Simulation summary

harmonic transition-state theory on r2SCAN+rVV10//rev-vdW-DF2 predicts that the reaction cyclo[C(CH2CH3)CH2CH2CHCH]* → EtCpH* + H* on Ru/Si-terminated CsCl-type RuSi(110) (EtCpH: 1-ethylcyclopentadiene) (remark: the same calculation in rev-vdW-DF2 missed its lab check on barriers) has a log10 k_fwd (s⁻¹) at 200 °C of 6.1, a log10 k_fwd (s⁻¹) at 300 °C of 7.4, a log10 k_fwd (s⁻¹) at 400 °C of 8.3 and a log10 of the reverse rate constant in s⁻¹ at 300 °C, per site at unit coverages of 5.6.